We ran GGA-PBEsol on a neutral Li vacancy in K2Li2PbO4 in C2/m (27-atom cell, from the pure elements) and found that its energy of formation is 4.11 eV.
We ran r2SCAN meta-GGA on monoclinic ordered Cs0.5K0.5AlTe2 in #5 and found that its mean separation ⟨d⟩ between cesium and its 8 closest neighbors is 3.986 Å and its mean separation ⟨d⟩ between potassium and its 8 closest neighbors is 3.981 Å.
We ran HSE06 hybrid DFT on a nanosheet of rhombohedral Na2TcI6 in #148 (1L nanosheet) (remark: doubtful: it includes the strain energy of another functional's geometry) and found that its E_f is -0.63 eV per atom.
We ran AM05 on orthorhombic LaPtNi4 in #65 and found that its near-Fermi-level density of states (DOS, window half-width ≈ 0.4 eV) is 1.206 states/eV per atom, its spin polarization P close to the Fermi level is -19.40 % and its largest atomic spin magnetic moment is 0.290 μB.
When the (110) surface of MgAg2Zn in Fm-3m (11.3 Å film) is calculated with BLYP, the work function φ is 3.93 eV.
We ran HSE06 hybrid DFT on the monoclinic FePd2Ni6(010) surface in #12 (7.1 Å thick film) and found that its calculated bandgap is 0.00 eV.
We ran GGA-PBEsol on Ru4Ir5 in I4/mmm and found that its E_f is -0.03 eV per atom.
We ran HSE06 hybrid DFT on a (001)-oriented film of TiO2 (ca. 7 Å thick, outermost titanium exchanged for hafnium) and found that its calculated Eg^dir is 3.721 eV.
When the monoclinic Rb2CdZn2O4(110) surface in #12 (9.8 Å thick film) is calculated with HSE06 hybrid DFT, the film thickness measured between the outermost atomic centers is 9.454 Å and the separation of the closest pair of atoms is 1.843 Å.
When Br substituting for O (site 4 of 8) in SiO2 in C2/m (1 in 24) is calculated with GGA-PBEsol, the total magnetization of the cell is 1 μB and the largest atomic spin magnetic moment is 0.259 μB.
When tetragonal CaPtGeSi2 in #107 is calculated with MACE-MPA-0 (machine-learned potential) (remark: without LO-TO splitting), the top zone-centre optical mode is 318 1/cm.
We ran r2SCAN meta-GGA on the orthorhombic PdAg2(001) surface in #62 (18.1 Å thick film) and found that its mean NN distance is 2.764 Å, its film thickness measured between the outermost atomic centers is 16.32 Å and its separation of the closest pair of atoms is 2.699 Å.
We ran HSE06 hybrid DFT on Te substituting for Cl (4-fold site) in KMgCl3 in P4/mbm (1 in 24) and found that its lattice constant a is 7.018 Å, its lattice parameter c is 5.099 Å, its average of the 2 shortest interatomic distances from the doping site is 2.782 Å and its change in average atomic volume is 2.650 %.
We ran PET-OMAD-S (machine-learned potential) on a neutral La interstitial in La8Ge5Sb in I-4 (28-atom cell, from the pure elements) and found that its energy of formation is 0.87 eV.
We ran TM on the neutral selenium vacancy (site 2 of 2) in rhombohedral FeCo2NiSe6 in #146 (supercell size: 30 atoms) and found that its near-Fermi-level density of states (DOS, window half-width ≈ 0.4 eV) is 0.631 states/eV per atom, its spin polarization P close to the Fermi level is -4.61 %, its total magnetization of the cell is 7.919 μB and its largest atomic spin magnetic moment is 2.202 μB.
When the neutral tantalum vacancy in tetragonal TaNb2Ir in #131 (vs. pure elements, 32 atoms/cell) is calculated with PET-OMat-S (machine-learned potential), the energy of formation is 3.14 eV.